Computed values

With harmonic transition-state theory on optB88-vdW//rev-vdW-DF2, we obtain for the reaction Mo(N(CH3)2)4* + O* → Mo(CH3NCH2)(N(CH3)2)3* + OH* on Mo(110) (remark: the same calculation in rev-vdW-DF2 missed its lab check on barriers) a log10 of the site-normalized forward rate constant in s⁻¹ at unit coverages, 200 °C of 0.5, a log10 of the site-normalized forward rate constant in s⁻¹ at unit coverages, 300 °C of 2.8, a log10 of the site-normalized forward rate constant in s⁻¹ at unit coverages, 400 °C of 4.4 and a log10 of the backward rate constant in site⁻¹ s⁻¹ at 300 °C and unit coverages of 2.4.
With harmonic transition-state theory on r²SCAN+rVV10//rev-vdW-DF2, we obtain for the reaction cyclo[C(C)CCCHCHCH]* → CCCHCHCHCC* on Ru(10-15) (remark: the same calculation in rev-vdW-DF2 missed its lab check on barriers) a log10 k_f(200 °C) in s⁻¹ of 4.2, a log10 k_f(300 °C) in s⁻¹ of 5.9, a log10 k_f(400 °C) in s⁻¹ of 7.0 and a log10 of the reverse rate coefficient in s⁻¹ at 300 °C of 6.3.
With harmonic transition-state theory on RPBE//rev-vdW-DF2, we obtain for the reaction BHOC(CH3)(CHC(CH3)(O))* → BOC(CH3)(CHC(CH3)(O))* + H* on Rh(211) (remark: a bond is so stretched that an adsorbate may be little more than its pieces) a log10 k_f(200 °C) in s⁻¹ of 12.8, a log10 k_f(300 °C) in s⁻¹ of 12.8 and a log10 k_f(400 °C) in s⁻¹ of 12.8.
With harmonic transition-state theory on r²SCAN+rVV10//rev-vdW-DF2, we obtain for the decomposition of SiIN(CH3)2* to N(CH3)2* + SiI* on the Si-terminated (10-11) facet of hexagonal-phase MoSi2 (remark: the same calculation in rev-vdW-DF2 missed its lab check on barriers) a log10 k_f(200 °C) in s⁻¹ of 7.2, a log10 k_f(300 °C) in s⁻¹ of 8.3, a log10 k_f(400 °C) in s⁻¹ of 9.0 and a log10 of the backward rate constant in site⁻¹ s⁻¹ at 300 °C and unit coverages of 6.2.